DFT results

Co3O6PdPt2 (#12), under an applied pressure of 4 GPa
functional: WC
electronic DOS in a window of about ±0.4 eV centered on the Fermi energy: 0.274 states/eV per atom